DFT results

Q: What does harmonic transition-state theory on optB88-vdW//rev-vdW-DF2 give for Ir–CH2CHCH bond cleavage in adsorbed Ir(CH2CHCH), giving Ir* + CH2CHCH*, on Ir(211) (remark: the same calculation in rev-vdW-DF2 missed its lab check on barriers)?
A: The log10 of the forward rate constant in s⁻¹ (200 °C) is 5.1, the log10 of the forward rate constant in s⁻¹ (300 °C) is 6.5, the log10 of the forward rate constant in s⁻¹ (400 °C) is 7.5 and the log10 of the backward rate constant in s⁻¹ (300 °C, per site at unit coverages) is 7.3.

Task: estimate the RPBE on rescaled r2SCAN geometries result for a free-standing (110) slab, 2.23 nm thick, of cubic Mo (molybdenum) (Im-3m) (10-monolayer film, J ∥ [1-1-1], 300 K) (remark: not checked against measurements).
Answer: ballistic conductance per width (Fermi level shifted by -0.2 eV) 35.1 G₀/nm, ballistic conductance per width (Fermi level shifted by -0.1 eV) 35.3 G₀/nm, ballistic conductance per width (Fermi level shifted by +0.1 eV) 38.7 G₀/nm and ballistic conductance per width (Fermi level shifted by +0.2 eV) 42.3 G₀/nm

Q: What does ωB97M-V//r2SCAN+rVV10 give for an inhibitor layer of butanoic acid (bound by nPrCOOH + OH* → C4H7O2* + H2O) on amorphous HfO2 with 6.7 OH per nm² (1.19 nm² cell) (remark: r2SCAN+rVV10 missed its lab check on layers' densities and losses; one patch of a glass that a learned potential made)?
A: The reaction energy per added molecule (from 5 to 5.9 per nm²) is 0.30 eV.

Q: What does r2SCAN molecular dynamics give for one impact of a neutral 5 eV H atom on bare W(110) surface (0° off normal, aimed 0.1 Å from the uppermost W, initial line of flight 0.10 Å from top W and 1.48 Å from W at depth 2.1 Å, T_sub = 0 K, depth w.r.t. the uppermost host atom (+ below, − above)) (remark: one trajectory, not a mean; leaves out the loss to the electrons, which may be larger)?
A: The kinetic energy of the slab (at 0.3 fs) is 0.00 eV, the kinetic energy of the slab (at 2.2 fs) is 0.00 eV, the kinetic energy of the slab (at 3.9 fs) is 0.00 eV, the kinetic energy of the slab (at 5.9 fs) is 0.02 eV, the kinetic energy of the slab (at 6.8 fs) is 0.08 eV and the kinetic energy of the slab (at 8.7 fs) is 0.11 eV.

Q: What does r2SCAN ΔSCF give for an O atom (neighbours Ga at 1.84 Å (which has 4 O), Ga at 1.85 Å (4 O), Zn at 2.06 Å (5 O); H at 2.27 Å; 2.27 Å from the defect) at an O vacancy holding one H (charge -1; as H on metal; the missing O was bonded to 3 In; nearest metals In at 1.9 Å, In at 1.9 Å, In at 2.0 Å, Zn at 2.9 Å and Ga at 3.5 Å) in a-InGaZnO4 obtained at a quenching rate of 3 K ps⁻¹ (remark: not checked against measurements; a learned potential made the glass; metals trap two of the electrons, and in HSE06 such forms are almost never as stable as charge +1; includes a lasting rearrangement of the glass; without the cell's charged background, about 0.2 eV higher per unit of positive charge)?
A: The core-level O 1s binding-energy shift (relative to its element's mean in the defect-free film) is -0.09 eV.

Q: What does B2GP-PLYP-D3(BJ)//ωB97X-D3(BJ) give for dissociative electron attachment to gas-phase Si(CF3)Cl yielding Si(CF3)⁻ + Cl (remark: not checked against measurements)?
A: The thermochemical threshold energy at 0 K is 2.60 eV.

Q: What does r2SCAN-D4/SMD//B3LYP-D4 give for aqueous Si–N cleavage of the Si(NH2)3-NHSiH3 cluster model of SiN_x with water as the reactant and H3PO4 as the promoter (microsolvated by 3 extra waters, 1 mol/L etchant, associative route, not the most favorable path found) (remark: this method missed its lab check; ωB97M-V's Si-N barriers are far below those from measured etch rates)?
A: The Gibbs energy barrier at 25 °C (largest rise from the reactants or any minimum reached first) is 71.6 kJ/mol.

Task: estimate the binary-encounter-Bethe (BEB) theory on Hartree-Fock orbitals with an ωB97M-V threshold result for gaseous CH2FI (name: fluoroiodomethane) (remark: not checked against measurements).
Answer: peak total electron-impact ionization cross section 8.29 Å² and electron energy at the peak of the ionization cross section 68 eV

Task: estimate the r²SCAN result for Ga_{i} diffusion in tetragonal HfSiO4 (hafnium(IV) silicate) (I41/amd) (path: the lowest for long-range travel along one line, charge +1) (remark: not checked against measurements).
Answer: migration barrier 0.13 eV, migration volume (positive if pressure raises the barrier) 1.5 Å³, slope of the migration barrier with tensile biaxial strain in the (001) plane -49 meV/% and slope of the migration barrier with tensile strain under uniaxial stress along [100] -23 meV/%

Q: What does scalar-relativistic r2SCAN give for a pair of neutral Tc and Sn atoms in vacuum (energetically most favorable electronic state identified)?
A: The highest occupied orbital energy (2.4 Å apart) is -4.86 eV.

Q: What does r2SCAN-D4//ωB97X-D3(BJ) give for the gas-phase ion-pair formation e⁻ + 1,4-C6H4(NH2)2 → C6H6N⁺ (SMILES Nc1cc[c]cc1) + NH2⁻ + e⁻ (parent molecule: 1,4-diaminobenzene) (remark: not checked against measurements)?
A: The thermochemical threshold energy at 0 K is 11.06 eV.

Task: estimate the HISS result for a complex of chlorine with a Ge dangling bond (back-bonded to 2 Ge + 1 O) in the near-interface region of SiO2 on Ge(001) (0.6 Å from interface 1 on the Ge side) (remark: one site in one model; shallow levels aren't counted; a lower structure may be missing).
Answer: stable charge across the gap of Ge 0.00 e

Q: What does r2SCAN+SOC give for tetragonal Pd5SeTl (P4/mmm) (at the r2SCAN equilibrium geometry)?
A: The product ρλ of resistivity and mean free path (constant mean free path, along a) is 19.5 ×10⁻¹⁶ Ω m², the product ρλ of resistivity and mean free path (constant mean free path, along c) is 19.4 ×10⁻¹⁶ Ω m² and the product ρλ of resistivity and mean free path (constant mean free path, from the conductivity's mean over directions) is 19.5 ×10⁻¹⁶ Ω m².

Task: estimate the CCSD(T)//ωB97X-D3(BJ) result for the gas-phase dissociation AgCl(CNMe) → Ag(CNMe) + Cl (CNMe: methyl isocyanide) (remark: not checked against measurements).
Answer: bond dissociation energy at 0 K 4.55 eV

Q: What does r²SCAN give for vacancy-compensated Sc-doped Pca2₁ Hf0.5Zr0.5O2, Sc on 6.25% of cation sites and vacancies on 1.56% of O sites ((111) film, +3% biaxial strain, Hf15Zr15Sc2O63 SQS cell, homogeneous polarization switching via Pbcm with O crossing the cation planes) (remark: not checked against measurements)?
A: The switching barrier is 179.1 meV per formula unit, the energy of the reversed state relative to the start, with the dopants left in place is -6.3 meV per formula unit and the spontaneous polarization (half the charge switched along c) is 76.7 μC/cm².

Task: estimate the scalar-relativistic r2SCAN result for a pair of neutral Cr and Zn atoms in vacuum (energetically most favorable electronic state identified).
Answer: highest occupied orbital energy (2 Å apart) -3.99 eV, highest occupied orbital energy (2.2 Å apart) -4.08 eV and highest occupied orbital energy (2.4 Å apart) -4.14 eV

Task: estimate the transition-state theory on optB88-vdW//r2SCAN+rVV10 result for tetrakis(dimethylamido)hafnium adsorbed on a full inhibitor layer of butylphosphonic acid (bound by BuPO3H2 → PC4H10O3* + ½ H2; 5.4 per nm²), less one molecule per cell, on bare Cu(111) (1.48 nm² cell) (remark: not checked against measurements; the reference layer relaxed to a lower form; with estimated vibrations).
Answer: log10 of the rate constant of molecular desorption in s⁻¹ (150 °C) 11.6 and log10 of the rate constant of molecular desorption in s⁻¹ (250 °C) 13.0

Q: What does r²SCAN give for Pt on Si's site next to interstitial H in diamond cubic Si (Fd-3m) (charge 0, Cs symmetry, local vibrational mode: the 2nd highest of 3, a bend or wag of H across its bond to Pt)?
A: The harmonic wavenumber is 574 cm-1, the harmonic wavenumber (64-site cell, one k-point) is 578 cm-1 and the harmonic wavenumber (³⁰Si in place of ²⁸Si at a nearby Si) is 573 cm-1.

Task: estimate the HSE06 result for interstitial O in a non-crystalline In-Ga-Zn mixed oxide (In:Ga:Zn = 5:1:3 by moles of metal) (remark: a learned potential made the glass; not checked against measurements, and a related check on crystals missed).
Answer: standard deviation over sites of the transition level (0/-2) 0.12 eV and standard deviation over sites of the transition level above valence band (0/-2) 0.15 eV

Q: What does r2SCAN+rVV10 give for the reaction OH* + ethanedithiol → C2H5S2* + H2O (ethanedithiol = 1,2-ethanedithiol) on amorphous Al2O3 with 7.2 OH per nm² (1.11 nm² cell) (remark: one patch of a glass that a learned potential made; the slab has a lower form)?
A: The length of the new Al-S bond in the product is 2.24 Å.

Task: estimate the r2SCAN+rVV10 result for the reaction Si-O + H2 → Si-H + H-O of one molecule with one Si-O bond in OSG network (SiCOH) of composition Si30C10O55H30 with a third as many CH3 groups as silicon atoms (TS structure for a 1.6 Å scissile bond chosen as representative, where the attacked silicon has 4 O ligands and the leaving oxygen binds 2 Si at 164° to the bond) (remark: the glass is a bond-switching model).
Answer: Bader charge of the attacked Si 3.22 e, Bader charge of the leaving O -1.54 e, Bader charge of the molecule's attacking H -0.63 e and Bader charge of the transferred H 0.58 e

Q: What does harmonic transition-state theory on rev-vdW-DF2 give for the fragmentation of a C6 chain adsorbed on Ru(10-15) into 2 surface-bound CCC species (chain-C6: a chain of bare carbon atoms) (remark: this method missed its lab check on barriers)?
A: The log10 of the forward rate constant in s⁻¹ (200 °C) is 2.4, the log10 of the forward rate constant in s⁻¹ (300 °C) is 4.3, the log10 of the forward rate constant in s⁻¹ (400 °C) is 5.6 and the log10 of the backward rate constant in s⁻¹ (300 °C, per site at unit coverages) is 3.7.

Q: What does PBEsol give for tetragonal Sb4Ta5 (I4/m) (at the r2SCAN equilibrium geometry)?
A: The mean Fermi velocity is 4.12 ×10⁵ m/s.

Q: What does r2SCAN-D4//ωB97X-D3(BJ) give for the gas-phase dissociative electron attachment e⁻ + GeHFCl → GeHCl + F⁻ (remark: not checked against measurements)?
A: The thermochemical threshold energy at 0 K is 0.73 eV.